First-principles data

Task: estimate the r²SCAN result for NaSrAs (P6₃/mmc).
Answer: density 3.83 g/cm3 and E_coh per atom 2.90 eV/atom

Task: estimate the r²SCAN result for Pt8In2Al (P4/mmm).
Answer: bulk modulus B0 206 GPa